Relaxed structures from a DFT study of Sn on Si's site near the interface of SiO2 on Si0.75Ge0.25(001) strained to Si

They can include metastable forms and reference structures, such as a clean host or a free molecule. Learned potentials proposed many of the starting structures, and made any amorphous part.

A periodic cell (Ge20H6O69Si112Sn, charge -1, net moment 1 μB), relaxed in HSE06:
208
Lattice="10.8886 0 0 0 10.8886 0 0.5327 0.1803 30.2467" pbc="T T T"
O 2.846 8.211 0.157
O 8.346 2.721 0.253
Si 4.457 4.104 0.618
Si 1.694 7.105 0.58
Si 3.978 9.327 0.613
Si 1.306 1.311 0.719
Si 7.287 1.556 0.747
Si 9.451 3.801 0.836
Si 7.477 7.398 0.77
Si 9.18 9.111 0.753
Si 2.858 5.427 1.822
Si 2.852 0.054 1.948
Si 5.604 8.224 1.946
Si 5.712 2.761 2.043
Si 8.33 5.542 1.972
Si 0.127 8.205 1.958
Si 8.325 10.863 2.094
Si 0.069 2.646 2.174
Si 4.217 6.801 3.249
Si 4.221 1.426 3.312
Si 1.521 4.112 3.302
Si 1.488 9.578 3.324
Si 7.004 4.17 3.388
Si 9.709 6.832 3.367
Si 6.867 9.583 3.399
Si 9.628 1.316 3.511
Si 2.879 8.203 4.638
Si 2.881 2.793 4.691
Ge 0.151 5.445 4.748
Ge 5.538 5.473 4.734
Si 8.305 8.221 4.696
Ge 5.512 0.053 4.775
Si 8.319 2.792 4.772
Ge 0.137 10.853 4.824
Ge 1.515 1.445 6.138
Si 4.178 4.117 6.143
Ge 1.53 6.882 6.115
Ge 6.941 6.883 6.131
Si 4.15 9.54 6.127
Ge 6.919 1.456 6.159
Si 9.658 4.109 6.169
Si 9.604 9.524 6.173
Si 8.279 0.046 7.524
Si 5.529 2.799 7.533
Si 11.004 2.78 7.547
Si 2.857 5.494 7.523
Si 8.296 5.481 7.514
Si 5.536 8.24 7.514
Si 10.993 8.204 7.512
Si 2.836 10.919 7.515
Si 4.16 1.432 8.862
Si 9.607 1.433 8.89
Si 1.492 4.138 8.884
Si 6.92 4.135 8.875
Si 4.184 6.883 8.887
Si 9.631 6.864 8.87
Si 1.458 9.57 8.866
Si 6.898 9.595 8.878
Si 8.276 8.24 10.212
Si 2.831 8.258 10.249
Ge 5.499 0.073 10.262
Si 2.852 2.801 10.253
Si 8.258 2.803 10.269
Ge 5.541 5.489 10.267
Ge 10.981 5.485 10.264
Ge 10.959 10.92 10.257
Ge 1.469 1.445 11.641
Si 9.559 9.575 11.644
Ge 6.847 1.484 11.7
Si 4.177 4.133 11.682
Si 9.594 4.151 11.664
Ge 1.484 6.891 11.673
Ge 6.939 6.896 11.657
Si 4.131 9.616 11.673
Si 10.947 2.792 12.991
Si 10.916 8.23 13.004
Si 5.523 8.27 12.982
Si 8.182 10.916 13.008
Si 2.794 0.087 13.077
Si 2.862 5.501 13.053
Si 8.29 5.521 13.071
Si 5.494 2.857 13.159
Si 9.525 1.442 14.277
Si 1.432 4.13 14.337
Si 1.363 9.586 14.342
Si 4.236 6.922 14.368
Si 6.855 9.553 14.41
Si 4.086 1.479 14.499
Si 6.931 4.238 14.492
Si 9.611 6.903 14.452
Si 2.75 8.218 15.626
Si 10.804 10.926 15.605
Si 8.302 2.82 15.769
Si 2.881 3.052 15.831
Ge 11.031 5.513 15.764
Si 8.297 8.301 15.818
Ge 5.464 10.93 15.784
Ge 5.738 5.785 15.887
O 0.846 1.144 16.37
Si 7.082 1.241 17.023
Si 4.071 4.628 17.008
Si 1.744 6.696 17.097
Si 3.983 9.564 17.056
Si 9.354 9.932 17.124
O 2.189 2.856 17.356
O 8.181 0.139 17.494
O 2.957 5.697 17.523
Ge 7.093 7.113 17.505
Si 0.748 2.167 17.623
Si 9.611 3.413 17.693
H 3.089 10.463 17.838
O 6.384 1.909 18.337
O 4.596 3.85 18.331
O 1.162 7.427 18.362
O 9.489 4.862 18.511
Si 5.443 8.533 18.549
O 9.999 9.443 18.491
H 8.951 2.458 18.622
O 0.66 1.271 18.968
Si 5.911 3.28 19.044
O 7.059 4.38 18.971
Si 8.15 5.576 19.177
Sn 10.363 7.667 19.431
O 5.925 9.86 19.407
O 4.843 7.502 19.675
Si 11.045 1.356 20.496
O 5.561 3.002 20.58
O 9.439 1.188 20.704
O 8.104 5.809 20.832
O 0.609 8.407 20.935
Si 5.761 10.334 20.948
O 0.558 2.834 20.996
O 4.673 0.618 21.191
Si 4.818 7.559 21.289
O 0.867 0.186 21.357
O 3.12 2.731 21.542
O 7.183 10.868 21.451
Si 4.624 2.186 21.594
O 1.766 5.057 21.608
Si 8.705 0.276 21.823
O 3.313 7.271 21.761
O 5.284 9.03 21.787
Si 1.717 3.451 21.915
O 5.811 6.456 21.913
Si 11.174 9.638 21.865
O 9.542 9.799 21.991
Si 7.268 5.843 22.231
Si 2.489 6.15 22.549
O 7.108 4.349 22.85
O 5.258 2.429 23.067
O 8.715 1.061 23.233
O 1.273 3.146 23.435
O 3.569 5.267 23.379
O 7.911 6.765 23.419
O 0.878 9.394 23.363
O 1.51 6.821 23.629
Si 6.263 3.413 23.863
H 1.836 3.441 24.155
Si 0.748 8.081 24.28
O 10.11 7.647 24.454
Si 8.155 1.192 24.723
O 7.218 2.504 24.796
Si 8.657 7.114 24.814
O 5.422 4.346 24.889
Si 4.01 5.111 24.903
O 7.303 10.748 25.129
O 2.827 4.222 25.581
O 4.137 6.554 25.601
O 9.423 1.411 25.707
O 8.762 5.749 25.702
O 7.965 8.27 25.741
O 1.333 8.419 25.74
O 5.495 8.819 25.961
H 2.808 10.477 26.021
Si 6.966 9.499 26.104
O 0.848 2.675 26.407
Si 4.63 7.646 26.681
Si 2.187 9.354 26.734
Si 10.236 2.209 26.839
Si 2.121 3.551 26.867
O 9.427 3.576 27.186
Si 9.043 5.154 27.175
O 3.353 8.383 27.349
O 3.217 2.595 27.561
O 7.013 10.135 27.617
O 5.399 4.126 27.656
O 10.275 5.998 27.842
O 5.507 6.817 27.773
O 1.711 4.731 27.881
O 1.214 9.958 27.881
O 5.46 1.421 27.966
O 10.409 1.158 28.067
O 7.704 5.345 28.058
Si 4.664 2.799 28.242
Si 6.122 5.424 28.329
Si 6.245 0.193 28.69
Si 0.631 5.53 28.771
Si 11.074 10.771 28.821
O 9.96 9.749 29.42
O 1.418 6.745 29.493
O 5.187 10.175 29.521
H 7.728 7.345 29.582
O 7.296 0.907 29.685
O 4.478 3.112 29.822
O 10.909 4.512 29.855
O 5.846 5.342 29.931
H 2.381 2.419 29.969
O 0.941 0.396 30.147

A periodic cell (Ge20H6O69Si112Sn, charge -2), relaxed in HSE06:
208
Lattice="10.8886 0 0 0 10.8886 0 0.5327 0.1803 30.2467" pbc="T T T"
O 2.849 8.204 0.158
O 8.348 2.715 0.254
Si 4.458 4.104 0.622
Si 1.697 7.099 0.588
Si 3.979 9.322 0.619
Si 1.308 1.305 0.724
Si 7.286 1.551 0.751
Si 9.454 3.792 0.842
Si 7.483 7.391 0.774
Si 9.183 9.107 0.755
Si 2.861 5.421 1.83
Si 5.608 8.218 1.948
Si 2.853 0.047 1.954
Si 5.713 2.757 2.046
Si 8.335 5.535 1.976
Si 0.13 8.2 1.962
Si 8.326 10.857 2.096
Si 0.071 2.637 2.179
Si 4.224 1.418 3.316
Si 1.525 4.103 3.309
Si 4.223 6.795 3.255
Si 1.491 9.57 3.331
Si 7.008 4.162 3.392
Si 9.714 6.825 3.373
Si 6.871 9.575 3.404
Si 9.63 1.306 3.516
Si 2.884 8.195 4.644
Si 2.886 2.785 4.698
Ge 5.544 5.466 4.741
Si 8.31 8.213 4.703
Ge 5.517 0.046 4.782
Si 8.322 2.783 4.776
Ge 0.156 5.438 4.755
Ge 0.141 10.846 4.83
Ge 1.52 1.435 6.146
Si 4.184 4.109 6.15
Ge 1.538 6.874 6.124
Ge 6.948 6.873 6.14
Si 4.155 9.531 6.134
Ge 6.925 1.447 6.167
Si 9.662 4.097 6.174
Si 9.611 9.515 6.18
Si 5.536 2.792 7.541
Si 2.865 5.485 7.532
Si 8.302 5.469 7.522
Si 5.541 8.23 7.522
Si 11 8.196 7.521
Si 2.842 10.909 7.524
Si 8.286 10.926 7.532
Si 11.009 2.77 7.554
Si 4.168 1.424 8.868
Si 9.615 1.421 8.901
Si 1.496 4.129 8.89
Si 6.926 4.126 8.887
Si 4.193 6.872 8.899
Si 9.64 6.85 8.875
Si 1.465 9.561 8.878
Si 6.905 9.584 8.885
Si 8.283 8.224 10.216
Ge 5.508 0.065 10.267
Si 2.858 2.793 10.257
Si 8.271 2.796 10.279
Ge 5.549 5.48 10.287
Ge 10.989 5.476 10.274
Si 2.837 8.245 10.261
Ge 10.965 10.907 10.274
Ge 1.477 1.442 11.65
Ge 6.859 1.473 11.705
Si 4.172 4.125 11.696
Si 9.602 4.144 11.679
Ge 1.493 6.877 11.689
Ge 6.958 6.883 11.677
Si 9.57 9.544 11.655
Si 4.143 9.605 11.678
Si 10.971 2.8 13.006
Si 10.911 8.193 13.028
Si 5.536 8.262 12.992
Si 8.196 10.897 13.004
Si 2.855 5.481 13.082
Si 8.317 5.522 13.1
Si 2.804 10.964 13.078
Si 5.504 2.849 13.156
Si 9.533 1.437 14.257
Si 1.374 9.565 14.33
Si 1.402 4.16 14.39
Si 4.24 6.921 14.374
Si 6.871 9.545 14.42
Si 4.101 1.469 14.494
Si 6.946 4.217 14.491
Si 9.672 6.846 14.519
Si 2.74 8.197 15.639
Si 10.817 10.918 15.577
Si 8.32 2.797 15.761
Si 2.887 3.039 15.815
Si 8.324 8.286 15.816
Ge 5.477 10.926 15.795
Ge 10.9 5.341 15.939
Ge 5.748 5.774 15.884
O 0.899 1.093 16.347
Si 7.105 1.244 17.023
Si 4.065 4.621 16.992
Si 1.693 6.647 17.05
Si 3.978 9.556 17.044
Si 9.371 9.939 17.108
O 2.219 2.806 17.342
O 8.189 0.128 17.5
Si 9.718 3.578 17.548
O 2.954 5.69 17.497
Ge 7.099 7.118 17.503
Si 0.74 2.164 17.564
H 3.098 10.462 17.834
O 6.41 1.918 18.341
O 4.596 3.84 18.314
O 1.158 7.387 18.345
H 9.034 2.639 18.516
Si 5.444 8.537 18.536
O 10.055 9.472 18.464
O 9.494 4.924 18.566
O 0.62 1.294 18.934
Si 5.912 3.285 19.034
O 7.031 4.41 19.005
Si 8.139 5.587 19.187
Sn 10.376 7.689 19.413
O 5.918 9.865 19.409
O 4.858 7.505 19.677
Si 11.007 1.388 20.453
O 5.542 2.999 20.57
O 9.404 1.214 20.691
O 8.094 5.845 20.846
O 0.643 8.442 20.92
Si 5.747 10.341 20.943
O 0.529 2.859 20.973
O 4.652 0.62 21.195
O 0.836 0.23 21.334
Si 4.815 7.569 21.285
O 3.097 2.738 21.54
O 7.161 10.881 21.466
Si 4.601 2.192 21.579
O 1.753 5.069 21.596
Si 8.692 0.286 21.805
O 3.308 7.282 21.753
O 5.272 9.041 21.791
Si 11.171 9.671 21.832
Si 1.69 3.461 21.892
O 5.795 6.471 21.943
O 9.534 9.81 21.959
Si 7.259 5.86 22.233
Si 2.472 6.167 22.531
O 7.1 4.363 22.852
O 5.235 2.443 23.057
O 8.715 1.054 23.232
O 0.856 9.434 23.348
O 1.243 3.165 23.417
O 3.541 5.284 23.379
O 7.906 6.773 23.433
O 1.486 6.849 23.601
Si 6.247 3.421 23.848
H 1.822 3.444 24.128
Si 0.74 8.116 24.253
O 10.104 7.682 24.467
Si 8.141 1.196 24.711
O 7.199 2.505 24.781
Si 8.657 7.129 24.817
O 5.407 4.353 24.881
Si 3.995 5.117 24.894
O 7.29 10.753 25.131
O 2.821 4.218 25.579
O 4.121 6.553 25.609
O 9.401 1.42 25.709
O 8.776 5.764 25.707
O 1.35 8.447 25.708
O 7.956 8.275 25.754
O 5.485 8.821 25.96
H 2.824 10.499 26.037
Si 6.956 9.504 26.103
O 0.841 2.67 26.404
Si 4.619 7.648 26.681
Si 2.188 9.368 26.723
Si 10.225 2.212 26.836
Si 2.112 3.55 26.861
O 9.427 3.584 27.188
Si 9.042 5.163 27.178
O 3.344 8.39 27.348
O 3.206 2.598 27.565
O 7.001 10.138 27.618
O 5.389 4.128 27.654
O 5.497 6.82 27.774
O 1.697 4.733 27.871
O 10.265 6.004 27.863
O 1.201 9.962 27.865
O 5.45 1.424 27.969
O 7.694 5.346 28.049
O 10.399 1.159 28.064
Si 4.654 2.802 28.243
Si 6.113 5.426 28.326
Si 6.237 0.196 28.693
Si 0.627 5.526 28.779
Si 11.069 10.773 28.816
O 9.961 9.749 29.42
O 1.422 6.736 29.499
O 5.181 10.177 29.526
H 7.736 7.335 29.586
O 7.292 0.91 29.683
O 4.474 3.116 29.822
O 10.914 4.499 29.858
O 5.843 5.341 29.928
H 2.387 2.417 29.98
O 0.947 0.398 30.134

A periodic cell (Ge40H12O138Si225Sn), relaxed in HSE06:
416
Lattice="10.8886 10.8886 0 -10.8886 10.8886 0 0.5327 0.1803 30.2467" pbc="T T T"
O -8.061 8.195 0.183
O 2.829 8.194 0.169
O -2.552 2.708 0.278
O -2.552 13.599 0.278
Si 1.671 7.101 0.606
Si 3.953 9.314 0.636
Si -6.473 15.02 0.632
Si 4.417 15.015 0.638
Si 1.672 17.988 0.615
Si 1.283 1.276 0.724
Si -6.942 9.319 0.651
Si 1.29 12.161 0.711
Si -3.422 7.376 0.786
Si -1.731 9.109 0.758
Si 7.258 12.449 0.769
Si -3.63 12.453 0.776
Si -3.421 18.259 0.786
Si -1.733 19.992 0.762
Si -1.442 3.781 0.861
Si -1.437 14.667 0.86
Si 2.835 5.426 1.858
Si 2.835 16.311 1.862
Si -2.563 5.521 1.994
Si -5.294 8.204 1.959
Si 0.105 8.203 1.974
Si 5.596 8.202 1.953
Si -8.065 10.92 1.985
Si 2.833 10.919 1.971
Si -2.559 16.406 1.994
Si 0.103 19.089 1.98
Si 8.305 10.849 2.103
Si -2.583 10.85 2.107
Si -5.206 13.657 2.051
Si 5.686 13.652 2.051
Si 0.07 2.62 2.189
Si 0.071 13.497 2.183
Si 1.525 4.076 3.323
Si -6.672 6.78 3.27
Si 4.219 6.782 3.266
Si 1.487 9.548 3.343
Si -6.671 12.294 3.323
Si 4.219 12.29 3.319
Si 1.523 14.956 3.321
Si -3.888 4.14 3.401
Si -1.176 6.807 3.382
Si -9.409 9.545 3.354
Si -4.019 9.55 3.414
Si 6.868 9.549 3.41
Si -3.887 15.03 3.402
Si -1.178 17.693 3.385
Si -1.258 12.171 3.52
Si 9.629 12.172 3.517
Si -8.007 8.169 4.666
Si -2.577 8.186 4.717
Si 2.885 8.173 4.659
Si -8 13.648 4.718
Si 2.889 13.643 4.716
Ge -5.341 16.34 4.744
Ge 5.546 16.334 4.746
Si -2.58 19.074 4.716
Si -2.568 2.752 4.78
Ge 0.159 5.413 4.759
Ge 0.145 10.822 4.833
Ge -5.368 10.916 4.784
Ge 5.52 10.913 4.781
Si -2.566 13.643 4.782
Ge 0.159 16.296 4.759
Ge 0.134 21.71 4.84
Ge -3.931 6.832 6.147
Ge 1.554 6.832 6.13
Si -6.717 9.502 6.135
Si 4.172 9.503 6.134
Ge -3.932 17.726 6.15
Ge 1.549 17.713 6.136
Si -1.21 4.057 6.169
Si -1.253 9.479 6.181
Ge -9.359 12.28 6.152
Ge -3.945 12.295 6.177
Ge 1.533 12.28 6.155
Ge 6.94 12.292 6.175
Si -1.21 14.947 6.174
Si -6.681 14.971 6.152
Si 4.206 14.963 6.153
Si -1.265 20.365 6.189
Si -2.567 5.419 7.518
Si 2.889 5.447 7.539
Si -5.333 8.194 7.524
Si 0.133 8.154 7.526
Si 5.554 8.198 7.528
Si -8.027 10.869 7.529
Si -2.566 10.884 7.535
Si 2.864 10.867 7.532
Si 8.305 10.88 7.545
Si 5.559 13.642 7.547
Si -5.325 13.653 7.545
Si -2.566 16.314 7.521
Si 2.887 16.326 7.542
Si 0.125 19.04 7.529
Si 0.135 2.726 7.555
Si 0.139 13.617 7.558
Si 1.531 4.069 8.879
Si -1.218 6.786 8.865
Si 4.216 6.836 8.907
Si -3.934 9.524 8.869
Si 1.496 9.509 8.882
Si 6.932 9.53 8.894
Si -6.687 12.273 8.855
Si -1.238 12.264 8.913
Si 4.198 12.266 8.868
Si 9.646 12.258 8.908
Si -3.921 14.971 8.896
Si 1.532 14.954 8.894
Si 6.966 14.958 8.891
Si -1.226 17.68 8.879
Si 4.217 17.715 8.903
Si 1.495 20.395 8.877
Si -2.569 8.148 10.208
Ge -5.311 10.919 10.225
Si -2.583 19.045 10.223
Ge 0.133 5.402 10.259
Si 2.858 8.195 10.279
Ge 0.124 10.86 10.284
Ge 5.54 10.908 10.27
Si -7.99 13.632 10.253
Si -2.573 13.641 10.295
Si 2.895 13.617 10.271
Si 8.306 13.62 10.295
Ge -5.297 16.333 10.284
Ge 0.136 16.3 10.269
Ge 5.591 16.318 10.277
Si 2.862 19.082 10.27
Ge 0.121 21.746 10.279
Si -1.275 9.469 11.627
Si -6.658 9.562 11.612
Ge -9.339 12.261 11.65
Si -1.275 20.36 11.636
Si -1.218 4.055 11.683
Ge -3.879 6.804 11.678
Ge 1.52 6.786 11.676
Si 4.17 9.569 11.678
Ge -3.979 12.304 11.699
Ge 1.539 12.257 11.68
Ge 6.902 12.291 11.72
Si 4.237 14.945 11.681
Si -6.656 14.957 11.677
Si -1.219 14.965 11.7
Ge -3.902 17.721 11.704
Ge 1.525 17.682 11.688
Si 0.154 2.707 13.027
Si 0.051 8.105 13.004
Si -5.298 8.224 12.95
Si 5.547 8.23 13
Si -2.64 10.816 12.973
Si 8.239 10.798 12.998
Si -7.931 10.925 13.034
Si 0.154 13.612 13.043
Si 0.068 19.023 13.022
Si -2.536 5.399 13.094
Si 2.915 5.414 13.062
Si 2.863 10.899 13.133
Si -5.335 13.683 13.15
Si -2.531 16.335 13.105
Si 2.933 16.303 13.061
Si 5.543 13.664 13.171
Si -1.274 12.18 14.243
Si 9.622 12.162 14.244
Si 1.575 20.34 14.199
Si 1.422 9.435 14.311
Si 4.322 17.753 14.321
Si 1.555 4.034 14.393
Si 4.253 6.875 14.364
Si -3.992 9.51 14.39
Si 6.863 9.523 14.439
Si 1.555 14.948 14.402
Si -1.242 6.792 14.482
Si -6.685 12.312 14.533
Si -3.894 15.022 14.492
Si 7.007 14.983 14.514
Si -1.225 17.706 14.521
Si 4.171 12.311 14.562
Si 0.258 21.746 15.428
Si 0.013 10.76 15.583
Si 2.87 19.029 15.624
Si 2.796 8.15 15.694
Si -2.516 13.527 15.694
Si 8.402 13.487 15.734
Ge 0.202 5.397 15.792
Ge -5.087 5.733 15.828
Ge 5.738 5.705 15.83
Si 8.165 8.137 15.833
Si -2.622 8.207 15.788
Ge 0.218 16.305 15.825
Si 3.003 2.943 15.933
Ge -5.301 10.889 15.856
Ge 5.557 10.909 15.913
Si 3.011 13.867 15.944
O 1.149 1.107 16.164
O 1.072 11.771 16.314
O -0.266 20.907 16.733
Si -0.812 3.63 16.998
Si -0.819 14.506 16.963
Si 4.169 4.572 17.065
Si 1.8 6.567 17.107
Si -6.92 9.595 17.052
Si 3.94 9.596 17.099
Si -1.478 9.752 17.068
Si -3.612 12.024 17.119
Si 4.206 15.508 17.057
Si 1.84 17.519 17.079
Si 7.266 12.026 17.187
Si 9.187 9.57 17.293
Si 0.803 12.906 17.441
O 2.309 13.522 17.44
Si 0.837 2.057 17.457
O 2.342 2.674 17.481
Ge -3.951 7.188 17.502
O 3.015 5.605 17.625
Ge 6.859 7.088 17.55
O -2.529 10.895 17.619
O 3.041 16.527 17.602
H -7.877 10.531 17.7
H 3.006 10.527 17.786
O 8.29 10.845 17.753
H -1.271 4.026 18.337
O -5.932 14.828 18.337
H -1.278 14.852 18.316
O 5.01 14.884 18.326
O 1.2 18.3 18.32
O 1.088 7.211 18.419
O -0.901 8.961 18.381
O -4.181 12.831 18.414
O 6.777 12.918 18.456
Si -5.562 8.575 18.61
Si 5.298 8.551 18.639
O 0.374 1.213 18.764
O 0.3 12.141 18.773
O -3.356 4.488 19.144
Si -4.661 14.21 19.102
Si 6.297 14.321 19.108
Sn -0.525 18.85 19.063
O -1.305 6.432 19.198
Si -0.264 7.684 19.154
O -3.421 15.244 19.167
O -1.366 17.061 19.226
Si -2.882 6.035 19.391
O 5.899 9.862 19.448
Si -2.937 16.776 19.407
O -5.003 9.88 19.452
O -6.109 7.536 19.759
O 4.718 7.562 19.816
Si 0.042 1.346 20.347
Si 0.018 12.172 20.359
O 0.145 8.181 20.636
O -5.141 13.921 20.597
O 5.81 14.05 20.606
O -1.57 12.121 20.729
O 9.335 12.148 20.683
O 0.612 2.773 20.804
O 0.259 19.216 20.818
Si 5.643 10.451 20.941
O 0.662 13.534 20.9
O -3.13 6.312 20.984
Si -5.274 10.415 20.961
O 0.678 10.818 20.969
O 4.653 11.721 21.006
O -3.257 17.161 20.965
O -10.154 10.975 21.098
O -6.326 11.634 21.069
O 3.182 2.954 21.282
O 3.239 13.892 21.279
Si -6.304 7.663 21.367
Si 4.555 7.733 21.423
O 7.065 10.933 21.499
O -3.875 10.953 21.535
Si -6.259 13.194 21.493
Si 4.7 13.271 21.474
O 1.613 5.067 21.587
Si 0.015 9.477 21.592
O 1.568 15.901 21.636
O 3.056 18.183 21.705
Si 0.109 20.506 21.749
Si 1.718 3.446 21.763
O 3.028 7.369 21.793
O -5.904 9.176 21.797
O 4.958 9.258 21.803
O -1.568 9.748 21.82
Si -2.32 11.18 21.825
Si 8.592 11.259 21.833
Si 1.757 14.286 21.806
O 9.4 9.87 21.951
O -5.36 6.649 22.189
O 5.491 6.734 22.266
Si -3.862 6.107 22.42
Si -3.925 16.991 22.429
Si 2.297 17.028 22.536
Si 2.313 6.145 22.565
O -3.89 4.556 22.904
O -3.992 15.433 22.877
O 0.735 9.199 22.999
O -5.745 13.397 23.014
O 5.215 13.437 23.001
O 8.642 12.022 23.245
O 0.809 20.251 23.179
O 1.352 2.952 23.253
O -2.184 11.856 23.277
O 1.476 13.77 23.305
O 3.432 5.29 23.358
O 3.414 16.203 23.367
O -3.177 6.973 23.606
O 1.306 17.695 23.609
O -3.175 17.82 23.598
O 1.295 6.733 23.662
Si -4.753 14.372 23.841
Si 6.178 14.416 23.86
H 1.808 3.318 24.015
H 1.919 14.182 24.051
Si 0.635 8.11 24.181
Si 0.646 19.029 24.222
O -0.891 7.8 24.518
O -0.899 18.707 24.454
Si -2.823 12.108 24.728
Si 8.051 12.15 24.735
O -3.731 13.445 24.673
O 7.136 13.483 24.765
Si 3.877 5.137 24.891
Si -2.317 7.239 24.949
O -5.619 15.225 24.908
O 5.29 15.293 24.886
Si 3.875 16.052 24.891
Si -2.306 18.129 24.925
O 7.194 10.816 25.128
O -3.709 10.811 25.165
O 2.685 4.247 25.543
O 1.359 8.674 25.49
O 4.041 6.585 25.568
O 2.711 15.129 25.551
O 4.013 17.491 25.592
O 1.309 19.443 25.618
O -1.59 12.368 25.74
O 9.306 12.357 25.732
O -2.153 5.838 25.758
O -2.116 16.742 25.753
O -2.964 8.372 25.916
O 7.929 8.377 25.885
O -5.468 8.847 25.971
O 5.425 8.851 25.954
Si 6.872 9.579 26.137
H -8.107 10.574 26.052
H 2.826 10.639 26.102
Si -4.023 9.571 26.167
O 0.751 2.686 26.405
O 0.75 13.587 26.405
Si -6.358 7.682 26.679
Si 4.531 7.681 26.654
Si -8.764 9.433 26.699
Si 2.136 9.471 26.658
Si -0.748 2.245 26.869
Si 2.019 3.578 26.851
Si -0.749 13.144 26.87
Si 2.021 14.473 26.854
O -1.532 3.626 27.217
Si -1.913 5.206 27.227
O -1.532 14.527 27.22
Si -1.908 16.108 27.227
O -7.637 8.43 27.329
O 3.232 8.424 27.274
O 6.915 10.218 27.632
O -7.758 13.534 27.552
O 3.122 13.538 27.568
O -3.98 10.203 27.663
O -5.582 15.059 27.66
O 5.308 15.053 27.661
O 1.617 4.773 27.847
O -5.491 6.845 27.772
O 5.382 6.853 27.768
O 1.078 9.979 27.775
O 1.614 15.677 27.837
O 1.106 20.883 27.824
O -0.7 6.039 27.934
O -5.524 12.359 28.005
O 5.357 12.354 28.002
O -3.288 16.294 28.038
O -0.705 16.937 27.954
O -3.28 5.387 28.061
O -0.567 12.082 28.089
O 10.317 12.074 28.089
Si -6.321 13.739 28.254
Si 4.566 13.736 28.258
Si -4.866 16.361 28.328
Si 6.028 16.351 28.336
Si -4.737 11.143 28.741
Si 6.157 11.139 28.725
Si 0.578 5.543 28.805
Si 0.12 10.786 28.795
Si 11.002 10.789 28.816
Si 0.579 16.435 28.809
O -0.97 9.758 29.426
O 9.912 9.75 29.428
O 1.394 6.737 29.523
O 5.126 10.2 29.549
O 1.396 17.626 29.531
H -3.167 7.312 29.601
O -5.778 10.218 29.568
H -3.163 18.197 29.6
O -3.662 11.841 29.714
O 7.228 11.839 29.703
O 4.398 14.05 29.838
O -6.498 14.056 29.834
O 0.014 4.489 29.878
O 0.025 15.37 29.877
O -5.109 16.27 29.935
O 5.778 16.267 29.941
H 2.378 2.374 29.979
H 2.377 13.283 29.986
O -9.983 11.274 30.133
O 0.947 11.262 30.094
